Simulation summary

Within DFT (PBEsol), AuSbV2O7 (C2) (under biaxial strain of -1.5% in the (001) plane) is found to have a distance from Au to its farthest first-shell neighbor of 2.001 angstrom and an out-of-plane strain ε⊥ for the (001) orientation of 0.835 %.
AuSbS2 (C2/m) (under 1.5 GPa pressure) was studied in DFT (PBE), where its distance from Au to its farthest first-shell neighbor equals 2.585 angstrom and its volume change equals -3.284 %.
Au2P3 (C2/m) (under 6 GPa pressure) was studied in DFT (PBE), where its distance from Au to its farthest first-shell neighbor equals 2.330 angstrom and its volume change equals -6.285 %.
Ir2Au2Ga3Al3 (Pm) (+1.6% uniaxial strain along [001]) was studied in DFT-LDA, where its distance from Au to its farthest first-shell neighbor equals 3.184 angstrom and its mean ε_trans equals -0.488 %.
Within DFT (PBE), AuCuSn2 (Pmma) (+3% uniaxial strain parallel to [010]) is found to have a distance from Au to its farthest first-shell neighbor of 2.948 angstrom and a mean ε_trans of -1.189 %.
Au4InSn (C2) (under biaxial strain of -0.8% in the (001) plane) was studied in DFT (PBEsol), where its distance from Au to its farthest first-shell neighbor equals 3.480 angstrom and its out-of-plane strain ε⊥ for the (001) orientation equals 1.707 %.
CoAuInBi (Pmn21) was studied in r2SCAN meta-GGA, where its distance from Au to its farthest first-shell neighbor equals 3.468 angstrom.
ordered CsAuI1.5Cl1.5 (Fmm2) (-1.2% uniaxial strain parallel to [001]) was studied in DFT (PBE), where its distance from Au to its farthest first-shell neighbor equals 2.688 angstrom and its mean ε_trans equals 0.246 %.
Within DFT (PBE), Au2CuSn3 (C2/m) (under biaxial strain of +1.5% in the (001) plane) is found to have a distance from Au to its farthest first-shell neighbor of 2.969 angstrom and an out-of-plane strain ε⊥ for the (001) orientation of -1.498 %.
Within DFT (PBEsol), CoAuNi2Si4 (Pm) (under biaxial strain of -3% in the (001) plane) is found to have a distance from Au to its farthest first-shell neighbor of 2.809 angstrom and an out-of-plane strain ε⊥ for the (001) orientation of 3.428 %.
Within DFT (PBE), CoAuGe2 (Pmn21) (-4.5% uniaxial strain along [100]) is found to have a distance from Au to its farthest first-shell neighbor of 3.221 angstrom and a mean ε_trans of 2.051 %.
Within DFT (PBEsol), IrPd2Au3 (C2/m) (under biaxial strain of -1.6% in the (100) plane) is found to have a distance from Au to its farthest first-shell neighbor of 2.898 angstrom and an out-of-plane strain ε⊥ for the (100) orientation of 2.109 %.
Au3Ag5 (Pm) (+1% uniaxial strain parallel to [100]) was studied in DFT (PBEsol), where its distance from Au to its farthest first-shell neighbor equals 2.923 angstrom and its mean ε_trans equals -0.392 %.
AuTe2I (Pmma) (-0.8% uniaxial strain parallel to [010]) was studied in r2SCAN meta-GGA, where its distance from Au to its farthest first-shell neighbor equals 2.707 angstrom and its mean ε_trans equals 0.254 %.
LaAu (Cmcm) (under 1 GPa pressure) was studied in DFT (PBEsol), where its distance from Au to its farthest first-shell neighbor equals 3.186 angstrom and its volume change equals -1.302 %.
Within r2SCAN meta-GGA, PdAu4Cu3Sn4 (C2/m) (under 6 GPa pressure) is found to have a distance from Au to its farthest first-shell neighbor of 2.895 angstrom and a volume change of -4.912 %.
ThAu (Cmcm) (-1.5% biaxial strain in the (001) plane) was studied in r2SCAN meta-GGA, where its distance from Au to its farthest first-shell neighbor equals 3.234 angstrom and its out-of-plane strain ε⊥ for the (001) orientation equals 1.842 %.
LiAuI4 (P21/c) (under biaxial strain of +1% in the (001) plane) was studied in PBE+D3(BJ), where its distance from Au to its farthest first-shell neighbor equals 2.692 angstrom and its out-of-plane strain ε⊥ for the (001) orientation equals -0.892 %.
AuBiCl4 (Cmmm) (at 3 GPa) was studied in PBE+D3(BJ), where its distance from Au to its farthest first-shell neighbor equals 2.599 angstrom and its volume change equals -8.272 %.
Within DFT (PBEsol), AuCuSb (Pmm2) (under biaxial strain of -1.5% in the (001) plane) is found to have a distance from Au to its farthest first-shell neighbor of 2.988 angstrom and an out-of-plane strain ε⊥ for the (001) orientation of 2.238 %.
NiAuSn8 (C222) was studied in DFT (PBEsol), where its distance from Au to its farthest first-shell neighbor equals 2.897 angstrom.
AuAg2Cu2In7 (P2) (-2% biaxial strain in the (001) plane) was studied in r2SCAN meta-GGA, where its distance from Au to its farthest first-shell neighbor equals 3.690 angstrom.